DFT results

crystal; system; theory; remark; Ga 1s binding energy shift in the initial-state approximation, relative to the Ga mean in the pristine film [eV]; initial-state ΔBE(Ga 1s) vs. the same atom without the defect [eV]
amorphous Ga-Zn-O with Ga:Zn = 1:1; "Ga atom (bonded to 5 O; 3.34 Å from the defect) at an O vacancy holding one H (charge +1; as H on metal; the missing O was bonded to 2 Ga and 1 Zn; nearest metals Ga at 1.6 Å, Ga at 2.0 Å, Zn at 2.5 Å, Zn at 3.1 Å and Zn at 3.3 Å)"; r²SCAN; "not checked against measurements; a learned potential made the glass; without the cell's charged background, about 0.2 eV higher per unit of positive charge; with the core hole its sign may differ"; -0.30; -0.09
non-crystalline InGaZnO₄ formed by cooling at 3 kelvin per picosecond; "Ga atom (neighbours O at 1.82, 1.83, 1.88 and 1.96 Å; nearest metal Zn at 2.91 Å; 2.09 Å from the defect) at an O vacancy (charge +2; the missing O was bonded to 2 In and 1 Ga; nearest metals In at 2.0 Å, Ga at 2.1 Å, Ga at 2.5 Å, In at 2.7 Å and Ga at 3.3 Å)"; r²SCAN; "not checked against measurements; a learned potential made the glass; without the cell's charged background, about 0.2 eV higher per unit of positive charge; with the core hole its sign may differ"; 0.21; 0.30
amorphous In-Ga-Zn oxide (In:Ga:Zn = 3:1:1); "Ga atom (bonded to 4 O; 2.91 Å from the defect) at interstitial H (charge +1; as a hydroxyl; nearest metals In at 2.6 Å, Ga at 2.7 Å, In at 2.7 Å, In at 2.8 Å and In at 2.8 Å)"; r²SCAN; "not checked against measurements; a learned potential made the glass; without the cell's charged background, about 0.2 eV higher per unit of positive charge; with the core hole its sign may differ"; -0.24; 0.06
amorphous In-Ga-O with In:Ga = 2:1; "Ga atom (bonded to 5 O; 3.31 Å from the defect) at interstitial H (charge -1; as H on metal; nearest metals Ga at 1.7 Å, In at 2.2 Å, In at 2.8 Å, Ga at 2.9 Å and Ga at 3.1 Å)"; r²SCAN; "not checked against measurements; a learned potential made the glass; the structure isn't a minimum in HSE06; usually not the lowest form at this charge; without the cell's charged background, about 0.2 eV higher per unit of positive charge; with the core hole its sign may differ"; -0.33; 0.10
amorphous In-Ga-O with In:Ga = 1:5; "Ga atom (bonded to 4 O; 3.19 Å from the defect) at an O vacancy holding one H (charge -1; as H on metal; the missing O was bonded to 4 Ga; nearest metals Ga at 1.4 Å, Ga at 1.8 Å, Ga at 2.3 Å, Ga at 2.5 Å and Ga at 3.3 Å)"; r²SCAN; "not checked against measurements; a learned potential made the glass; it may ionize in a larger cell; metals trap two of the electrons, and in HSE06 such forms are almost never as stable as charge +1; without the cell's charged background, about 0.2 eV higher per unit of positive charge; with the core hole its sign may differ"; 0.04; -0.14
amorphous Ga-Zn-O with Ga:Zn = 5:1; "Ga atom (bonded to 4 O; 3.32 Å from the defect) at interstitial H (charge +1; as a hydroxyl; nearest metals Ga at 2.3 Å, Ga at 2.3 Å, Ga at 2.5 Å, Ga at 3.3 Å and Ga at 3.3 Å)"; r²SCAN; "not checked against measurements; a learned potential made the glass; without the cell's charged background, about 0.2 eV higher per unit of positive charge; with the core hole its sign may differ"; 0.09; 0.28
amorphous Ga₂O₃ (a-Ga₂O₃); "Ga atom (bonded to 4 O; 3.09 Å from the defect) at an O vacancy (charge 0; the missing O was bonded to 3 Ga; nearest metals Ga at 1.6 Å, Ga at 1.8 Å, Ga at 2.1 Å, Ga at 3.1 Å and Ga at 3.3 Å)"; r²SCAN; "not checked against measurements; a learned potential made the glass; with the core hole its sign may differ"; 0.34; 0.14
amorphous Ga-Zn-O with Ga:Zn = 2:1; "Ga atom (bonded to 4 O; 3.70 Å from the defect) at an O vacancy holding one H (charge -1; as H on metal; the missing O was bonded to 3 Ga; nearest metals Ga at 1.5 Å, Ga at 1.7 Å, Ga at 2.1 Å, Zn at 3.6 Å and Ga at 3.6 Å)"; r²SCAN; "not checked against measurements; a learned potential made the glass; metals trap two of the electrons; without the cell's charged background, about 0.2 eV higher per unit of positive charge; with the core hole its sign may differ"; -0.26; -0.10
amorphous oxide with a metal composition of In:Ga:Zn = 1:3:6; "Ga atom (bonded to 4 O; 2.60 Å from the defect) at interstitial H (charge -1; as a hydroxyl; nearest metals Zn at 2.3 Å, Zn at 2.4 Å, Ga at 2.6 Å, Zn at 2.6 Å and In at 3.0 Å)"; r²SCAN; "not checked against measurements; a learned potential made the glass; metals trap two of the electrons, and in HSE06 such forms are almost never as stable as charge +1; includes a lasting rearrangement of the glass; without the cell's charged background, about 0.2 eV higher per unit of positive charge; with the core hole its sign may differ"; -0.52; -0.43
amorphous In-Ga-O with In:Ga = 1:2; "Ga atom (neighbours O at 1.83, 1.89 and 1.90 Å; H at 1.57 Å; nearest metal Ga at 3.12 Å; 1.57 Å from the defect) at interstitial H (charge -1; as H on metal; nearest metals Ga at 1.6 Å, Ga at 2.2 Å, Ga at 2.6 Å, In at 2.8 Å and Ga at 3.1 Å)"; r²SCAN; "not checked against measurements; a learned potential made the glass; usually not the lowest form at this charge; without the cell's charged background, about 0.2 eV higher per unit of positive charge; with the core hole its sign may differ"; -0.38; -0.22
amorphous In-Ga-Zn oxide (In:Ga:Zn = 10:1:1); "Ga atom (bonded to 4 O; 3.80 Å from the defect) at an O vacancy (charge 0; the missing O was bonded to 2 In and 1 Ga; nearest metals In at 1.7 Å, Ga at 1.8 Å, In at 2.6 Å, Zn at 3.7 Å and Ga at 3.8 Å)"; r²SCAN; "not checked against measurements; a learned potential made the glass; with the core hole its sign may differ"; 0.09; 0.21
amorphous oxide with a metal composition of In:Ga:Zn = 1:4:1; "Ga atom (bonded to 4 O; 2.84 Å from the defect) at interstitial H (charge -1; as a hydroxyl; nearest metals Ga at 2.4 Å, Ga at 2.6 Å, Zn at 2.7 Å, Ga at 2.8 Å and In at 3.0 Å)"; r²SCAN; "not checked against measurements; a learned potential made the glass; it may ionize in a larger cell; metals trap two of the electrons, and in HSE06 such forms are almost never as stable as charge +1; without the cell's charged background, about 0.2 eV higher per unit of positive charge; with the core hole its sign may differ"; -0.13; -0.10
amorphous oxide with a metal composition of In:Ga:Zn = 1:3:2; "Ga atom (bonded to 4 O; 3.57 Å from the defect) at an O vacancy with one H 2.5 Å away (charge -1; as H on metal; the missing O was bonded to 2 In, 1 Ga and 1 Zn; the metals nearest to the vacant site are In at 1.8 Å, In at 1.9 Å, Ga at 2.3 Å, Zn at 2.5 Å and Zn at 3.7 Å)"; r²SCAN; "not checked against measurements; a learned potential made the glass; metals trap two of the electrons, and in HSE06 such forms are almost never as stable as charge +1; without the cell's charged background, about 0.2 eV higher per unit of positive charge; with the core hole its sign may differ"; -0.19; 0.02
amorphous Ga-Zn-O with Ga:Zn = 1:5; "Ga atom (bonded to 4 O; 3.60 Å from the defect) at an O vacancy (charge 0; the missing O was bonded to 2 Ga and 1 Zn; nearest metals Ga at 1.6 Å, Ga at 1.8 Å, Zn at 2.5 Å, Zn at 3.0 Å and Zn at 3.4 Å)"; r²SCAN; "not checked against measurements; a learned potential made the glass; with the core hole its sign may differ"; 0.01; -0.02
amorphous oxide with a metal composition of In:Ga:Zn = 1:1:4; "Ga atom (bonded to 4 O; 2.88 Å from the defect) at interstitial H (charge -1; as a hydroxyl; nearest metals Zn at 2.3 Å, Zn at 2.5 Å, Zn at 2.5 Å, Zn at 2.6 Å and Ga at 2.9 Å)"; r²SCAN; "not checked against measurements; a learned potential made the glass; it may ionize in a larger cell; metals trap two of the electrons, and in HSE06 such forms are almost never as stable as charge +1; includes a lasting rearrangement of the glass; without the cell's charged background, about 0.2 eV higher per unit of positive charge; with the core hole its sign may differ"; 0.05; -0.10
amorphous oxide with a metal composition of In:Ga:Zn = 1:2:1; "Ga atom (bonded to 4 O; 2.38 Å from the defect) at interstitial H (charge +1; as a hydroxyl; nearest metals Ga at 2.4 Å, Ga at 2.8 Å, Ga at 2.8 Å, Zn at 2.8 Å and Ga at 2.9 Å)"; r²SCAN; "not checked against measurements; a learned potential made the glass; includes a lasting rearrangement of the glass; without the cell's charged background, about 0.2 eV higher per unit of positive charge; with the core hole its sign may differ"; 0.09; 0.26
amorphous oxide with a metal composition of In:Ga:Zn = 2:3:1; "Ga atom (bonded to 4 O; 3.58 Å from the defect) at an O vacancy (charge 0; the missing O was bonded to 2 In and 2 Ga; nearest metals Ga at 1.7 Å, In at 1.9 Å, Ga at 2.6 Å, In at 2.7 Å and Ga at 3.6 Å)"; r²SCAN; "not checked against measurements; a learned potential made the glass; with the core hole its sign may differ"; -0.54; 0.03
amorphous oxide with a metal composition of In:Ga:Zn = 4:2:3; "Ga atom (bonded to 5 O; 3.96 Å from the defect) at an O vacancy with one H 2.8 Å away (charge -1; as H on metal; the missing O was bonded to 3 In; the metals nearest to the vacant site are In at 1.9 Å, In at 2.0 Å, In at 2.5 Å, In at 3.1 Å and In at 3.2 Å)"; r²SCAN; "not checked against measurements; a learned potential made the glass; metals trap two of the electrons, and in HSE06 such forms are almost never as stable as charge +1; without the cell's charged background, about 0.2 eV higher per unit of positive charge; with the core hole its sign may differ"; -0.03; -0.11
amorphous In-Ga oxide (In:Ga = 3:1); "Ga atom (bonded to 4 O; 2.34 Å from the defect) at interstitial H (charge -1; as a hydroxyl; nearest metals Ga at 2.3 Å, In at 2.6 Å, In at 2.8 Å, Ga at 3.0 Å and In at 3.3 Å)"; r²SCAN; "not checked against measurements; a learned potential made the glass; the structure isn't a minimum in HSE06; it may ionize in a larger cell; metals trap two of the electrons, and in HSE06 such forms are almost never as stable as charge +1; includes a lasting rearrangement of the glass; without the cell's charged background, about 0.2 eV higher per unit of positive charge; with the core hole its sign may differ"; -0.03; 0.09
amorphous In-Ga-Zn oxide (In:Ga:Zn = 5:1:6); "Ga atom (bonded to 4 O; 2.77 Å from the defect) at interstitial H (charge -1; as a hydroxyl; nearest metals Zn at 2.6 Å, In at 2.7 Å, Ga at 2.8 Å, In at 2.9 Å and In at 2.9 Å)"; r²SCAN; "not checked against measurements; a learned potential made the glass; it may ionize in a larger cell; metals trap two of the electrons, and in HSE06 such forms are almost never as stable as charge +1; without the cell's charged background, about 0.2 eV higher per unit of positive charge; with the core hole its sign may differ"; -0.12; 0.03
amorphous Ga-Zn-O with Ga:Zn = 1:2; "Ga atom (bonded to 4 O; 2.67 Å from the defect) at interstitial H (charge -1; as a hydroxyl; nearest metals Zn at 2.2 Å, Zn at 2.4 Å, Zn at 2.5 Å, Zn at 2.6 Å and Zn at 2.7 Å)"; r²SCAN; "not checked against measurements; a learned potential made the glass; metals trap two of the electrons, and in HSE06 such forms are almost never as stable as charge +1; includes a lasting rearrangement of the glass; without the cell's charged background, about 0.2 eV higher per unit of positive charge; with the core hole its sign may differ"; -0.07; -0.28
amorphous In-Ga-Zn oxide (In:Ga:Zn = 2:1:1); "Ga atom (neighbours O at 1.82, 1.82 and 1.94 Å; H at 1.63 Å; nearest metal In at 3.10 Å; 1.63 Å from the defect) at an O vacancy holding one H (charge +1; as H on metal; the missing O was bonded to 1 In and 2 Ga; nearest metals Ga at 1.7 Å, Ga at 2.2 Å, In at 2.3 Å, In at 3.0 Å and Zn at 3.4 Å)"; r²SCAN; "not checked against measurements; a learned potential made the glass; without the cell's charged background, about 0.2 eV higher per unit of positive charge; with the core hole its sign may differ"; 0.19; 0.39
amorphous oxide with a metal composition of In:Ga:Zn = 2:1:3; "Ga atom (bonded to 4 O; 3.11 Å from the defect) at an O vacancy holding one H (charge -1; as H on metal; the missing O was bonded to 3 In; nearest metals In at 2.1 Å, In at 2.6 Å, In at 2.6 Å, Ga at 2.6 Å and Ga at 3.1 Å)"; r²SCAN; "not checked against measurements; a learned potential made the glass; the structure isn't a minimum in HSE06; it may ionize in a larger cell; metals trap two of the electrons, and in HSE06 such forms are almost never as stable as charge +1; without the cell's charged background, about 0.2 eV higher per unit of positive charge; with the core hole its sign may differ"; 0.14; -0.03
amorphous In-Ga-Zn oxide (In:Ga:Zn = 3:1:2); "Ga atom (bonded to 4 O; 3.42 Å from the defect) at interstitial H (charge +1; as a hydroxyl; nearest metals Zn at 2.4 Å, Zn at 2.5 Å, Zn at 2.7 Å, Zn at 2.8 Å and Ga at 3.1 Å)"; r²SCAN; "not checked against measurements; a learned potential made the glass; without the cell's charged background, about 0.2 eV higher per unit of positive charge; with the core hole its sign may differ"; -0.01; 0.19